B3LYP run on GaAl4P2Sb2As in C2, No. 5 (remark: doubtful: it includes the strain energy of another functional's geometry) finished: mixing energy relative to GaAl4P2As3 and GaAl4P2Sb3 in the Imm2 structure = 13.87 meV atom⁻¹